Calculations on a neutral N vacancy (next to 2 Ti and 4 Zr) in ZrTi2N3 (I4/mmm) (30-atom cell) with r2SCAN meta-GGA yield a mean outward relaxation of the nearest neighbours around the defect of 0.027 Å and a maximum change in position of a host atom of 0.056 Å.

Calculations on Ag₂SiTe₄Zn (I-4, #82) with HSE06 hybrid DFT yield an E_f of -0.30 eV per atom.